Simulation summary

r²SCAN with semicore states gives an O atom (bonded to 1 In, 1 Ga and 2 Zn at 1.90 to 2.24 Å) in InGaZnO$_4$ in a low-density amorphous state at 5.53 g/cm³ (defect-free quenched configuration #6) (remark: such values missed their lab check; a learned potential made the glass) a ¹⁷O QCC (C_Q) of 2.69 MHz.